Computed values

## ZnIrBa2O6 in Fm-3m, external pressure of 12 GPa
HSE results
remark: not the ground state
lowest Γ-point phonon frequency excluding acoustic modes (imaginary reported as negative): 133.5 cm-1

## Sn2In4TeS in I-4
GGA-PBEsol results
lowest Γ-point phonon frequency excluding acoustic modes (imaginary reported as negative): 33.95 cm-1

## MgSnSeTe in P63mc
rVV10 results
lowest Γ-point phonon frequency excluding acoustic modes (imaginary reported as negative): 15.98 cm-1

## CdBeGe2Sb4 in I-4
r²SCAN results
lowest Γ-point phonon frequency excluding acoustic modes (imaginary reported as negative): 52.96 cm-1